When the aqueous conversion of [Ni(HO2)2(H2O)4] (octahedral, triplet, ligand bound by 2 O, protonated at O ×2) to [Ni(HO2)(H2O2)(OH)(H2O)3] (octahedral, triplet, ligand bound by 2 OH, protonated at O and coordinated O ×2) (balanced by liquid water; ligand, in any protonation state: peroxide) is calculated with ωB97M-V/SMD//B3LYP-D4 with 12 explicit outer waters and a learned potential's vibrations (remark: not checked against measurements; unsure by about 10 kJ/mol), the ΔG° at 25 °C is 27.0 kJ/mol.
We ran ωB97M-V/SMD//B3LYP-D4 with 12 explicit outer waters and a learned potential's vibrations on the aqueous conversion of [Mn(HO2)3(H2O)3]⁻ (octahedral, sextet, ligand bound by 2 O and 1 OH, protonated at O ×2 and coordinated O) to [Mn(HO2)2(H2O2)(OH)(H2O)]⁻ (trigonal bipyramidal, sextet, ligand bound by 2 O and 1 OH, protonated at O ×3 and coordinated O) (balanced by liquid water; ligand, in any protonation state: peroxide) (remark: not checked against measurements; unsure by about 10 kJ/mol) and found that its ΔG° at 25 °C is 20.0 kJ/mol.
When the aqueous conversion of [Cu(C5H7NO4)(H2O)]⁻ (T-shaped, singlet, ligand bound by 1 amine N and 1 carboxyl O) to [Cu(C5H7NO4)(H2O)3]⁻ (tetrahedral, singlet, ligand bound by 1 amine N) (balanced by liquid water; ligand, in any protonation state: L-glutamate) is calculated with ωB97M-V/SMD//B3LYP-D4 with 12 explicit outer waters and a learned potential's vibrations (remark: not checked against measurements; unsure by about 10 kJ/mol), the ΔG° at 25 °C is 13.0 kJ/mol.
When the aqueous conversion of [WO3(H2SiO4)]²⁻ (distorted trigonal bipyramidal, singlet, ligand bound by 2 O, protonated at O ×2) to [WO2(H3SiO4)(OH)3]²⁻ (octahedral, singlet, ligand bound by 1 O, protonated at O ×3) (balanced by liquid water; ligand, in any protonation state: silicate) is calculated with r²SCAN-D4/SMD//B3LYP-D4 with no outer waters (remark: not checked against measurements), the ΔG° at 25 °C is 2.5 kJ/mol.
We ran ωB97M-V/SMD//B3LYP-D4 with no outer waters on the aqueous conversion of [Mn(H2O)6]²⁺ (octahedral, sextet) to [Mn(H2O)7]²⁺ (capped trigonal prismatic, sextet) (balanced by liquid water) (remark: not checked against measurements) and found that its ΔG° at 25 °C is 15.7 kJ/mol.
We ran LC-ωPBE-D3(BJ)/SMD//B3LYP-D4 with no outer waters on the aqueous conversion of [Zr(H3SiO4)2(OH)2(H2O)3] (pentagonal bipyramidal, singlet, ligand bound by 2 O, protonated at O ×6) to [Zr(H3SiO4)2(OH)2(H2O)2] (octahedral, singlet, ligand bound by 2 O, protonated at O ×6) (balanced by liquid water; ligand, in any protonation state: silicate) (remark: not checked against measurements) and found that its ΔG° at 25 °C is -23.7 kJ/mol.
When the aqueous conversion of [Sr(C2O4)(H2O)6] (square antiprismatic, singlet, ligand bound by 2 carboxyl O) to [Sr(C2O4)(H2O)7] (square antiprismatic, singlet, ligand bound by 1 carboxyl O) (balanced by liquid water; ligand, in any protonation state: oxalate) is calculated with LC-ωPBE-D3(BJ)/SMD//B3LYP-D4 with no outer waters (remark: not checked against measurements), the ΔG° at 25 °C is 19.3 kJ/mol.
We ran PBE0-D3(BJ)/SMD//B3LYP-D4 with no outer waters on the aqueous conversion of [Co(C2H8N2)(H2O)4]³⁺ (octahedral, singlet, ligand bound by 2 amine N) to [Co(C2H9N2)(OH)(H2O)4]³⁺ (octahedral, singlet, ligand bound by 1 amine N, protonated at amine N) (balanced by liquid water; ligand, in any protonation state: ethylenediamine) (remark: not checked against measurements) and found that its ΔG° at 25 °C is 35.9 kJ/mol.
We ran LC-ωPBE-D3(BJ)/SMD//B3LYP-D4 with no outer waters on the aqueous conversion of [NbO(C2O4)(OH)(H2O)2] (distorted octahedral, singlet, ligand bound by 2 carboxyl O) to [NbO(C2O4)(OH)(H2O)3] (pentagonal bipyramidal, singlet, ligand bound by 2 carboxyl O) (balanced by liquid water; ligand, in any protonation state: oxalate) (remark: not checked against measurements) and found that its ΔG° at 25 °C is 11.4 kJ/mol.
When the aqueous conversion of [HfF2(OH)3(H2O)]⁻ (octahedral, singlet) to [HfF2(OH)3(H2O)2]⁻ (pentagonal bipyramidal, singlet) (balanced by liquid water) is calculated with r²SCAN-D4/SMD//B3LYP-D4 with no outer waters (remark: not checked against measurements), the ΔG° at 25 °C is 26.2 kJ/mol.
We ran PBE0-D3(BJ)/SMD//B3LYP-D4 with no outer waters on the aqueous conversion of [WO2(C6H5O)(OH)(H2O)2] (distorted octahedral, singlet, ligand bound by 1 phenolic O) to [WO2(C6H5O)(OH)(H2O)] (trigonal bipyramidal, singlet, ligand bound by 1 phenolic O) (balanced by liquid water; ligand, in any protonation state: phenolate) (remark: not checked against measurements) and found that its ΔG° at 25 °C is 0.8 kJ/mol.
When the aqueous conversion of [GeF3(OH)(H2O)2] (octahedral, singlet) to [GeF3(OH)(H2O)] (trigonal bipyramidal, singlet) (balanced by liquid water) is calculated with ωB97M-V/SMD//B3LYP-D4 with no outer waters (remark: not checked against measurements), the ΔG° at 25 °C is 3.8 kJ/mol.